First-principles data

transition-state theory on r²SCAN+rVV10 gives diethyl disulfide adsorbed on amorphous SiO2 surface with an OH density of 4.1 nm⁻² (1.45 nm² cell) (remark: not checked against measurements; one patch of a glass that a learned potential made; the slab has a lower form) an E_a(molecular desorption, 250 °C) in the Arrhenius rate law of 0.92 eV, a log10 of the pre-exponential for desorption of the adsorbed molecule without reaction, in s⁻¹, at 250 °C of 16.9, a decadic logarithm of the molecular desorption rate constant in s⁻¹ at 150 °C of 5.9, a decadic logarithm of the molecular desorption rate constant in s⁻¹ at 250 °C of 8.1, a decadic logarithm of the molecular desorption rate constant in s⁻¹ at 350 °C of 9.5 and a decadic logarithm of the molecular desorption rate constant in s⁻¹ at 450 °C of 10.5.
transition-state theory on optB88-vdW//r²SCAN+rVV10 gives bis(ethylcyclopentadienyl)ruthenium adsorbed on a full inhibitor layer of (dimethylamino)trimethylsilane (bound by SiMe3(NMe2) + H* → SiC3H9* + C2H7N; 2.0 per nm²), less one molecule per cell, on β-Si3N4(0001) slab carrying 6.0 OH and 6.0 NH surface groups per nm² (1.50 nm² cell) (remark: not checked against measurements; the slab has a lower form; with estimated vibrations) an E_a(molecular desorption, 250 °C) in the Arrhenius rate law of 1.28 eV, a decadic logarithm of the molecular desorption rate constant in s⁻¹ at 150 °C of 3.0, a decadic logarithm of the molecular desorption rate constant in s⁻¹ at 250 °C of 5.9 and a decadic logarithm of the molecular desorption rate constant in s⁻¹ at 350 °C of 7.9.